transition-state theory on optB88-vdW//r2SCAN+rVV10 run on clean Ru(0001), tris(acetylacetonato)ruthenium adsorbed, supercell area of 1.57 nm² (remark: not checked against measurements; crowded by its periodic images; the adsorbed molecule has a nearly broken bond) finished: Arrhenius activation energy of molecular desorption at 250 °C = 3.99 eV, lg(k_des/s⁻¹), molecular desorption, T = 150 °C = -24.7, lg(k_des/s⁻¹), molecular desorption, T = 250 °C = -15.5, lg(k_des/s⁻¹), molecular desorption, T = 350 °C = -9.4, lg(k_des/s⁻¹), molecular desorption, T = 450 °C = -5.0
transition-state theory on optB88-vdW//r2SCAN+rVV10 run on clean W(110), tetraisopropoxohafnium adsorbed on a full inhibitor layer of aniline (bound by aniline → C6H6N* + ½ H2; 2.7 per nm²), less one molecule per cell,, supercell area of 1.48 nm² (remark: not checked against measurements; with estimated vibrations) finished: Arrhenius activation energy of molecular desorption at 250 °C = 1.43 eV, lg(k_des/s⁻¹), molecular desorption, T = 150 °C = 5.6, lg(k_des/s⁻¹), molecular desorption, T = 250 °C = 8.8, lg(k_des/s⁻¹), molecular desorption, T = 350 °C = 11.0
transition-state theory on rev-vdW-DF2//r2SCAN+rVV10 run on non-crystalline HfO2 with 6.7 surface OH groups per square nanometer, Si3H8 adsorbed, supercell area of 1.19 nm² (remark: not checked against measurements; one patch of a glass that a learned potential made) finished: Arrhenius activation energy of molecular desorption at 250 °C = 0.53 eV, lg(k_des/s⁻¹), molecular desorption, T = 150 °C = 10.6, lg(k_des/s⁻¹), molecular desorption, T = 250 °C = 11.9, lg(k_des/s⁻¹), molecular desorption, T = 350 °C = 12.7
transition-state theory on optB88-vdW//r2SCAN+rVV10 run on bare TiN(100), SiH3(NSi2H6) adsorbed on a full inhibitor layer of aniline (bound by aniline → C6H6N* + ½ H2; 4.5 per nm²), less one molecule per cell,, 1.78 nm² cell (remark: not checked against measurements; with estimated vibrations) finished: Arrhenius activation energy of molecular desorption at 250 °C = 1.14 eV, lg(k_des/s⁻¹), molecular desorption, T = 150 °C = 6.4, lg(k_des/s⁻¹), molecular desorption, T = 250 °C = 9.0, lg(k_des/s⁻¹), molecular desorption, T = 350 °C = 10.8
transition-state theory on optB88-vdW//r2SCAN+rVV10 run on (101) surface of α-cristobalite SiO2 with 4.9 single Si-OH groups per nm², MoCl5 adsorbed on a full inhibitor layer of (dimethylamino)trimethylsilane (bound by SiMe3(NMe2) + H* → SiC3H9* + C2H7N; 2.5 per nm²), less one molecule per cell,, supercell area of 1.63 nm² (remark: not checked against measurements; with estimated vibrations) finished: Arrhenius activation energy of molecular desorption at 400 °C = 0.83 eV, lg(k_des/s⁻¹), molecular desorption, T = 250 °C = 8.5, lg(k_des/s⁻¹), molecular desorption, T = 400 °C = 10.3, lg(k_des/s⁻¹), molecular desorption, T = 550 °C = 11.4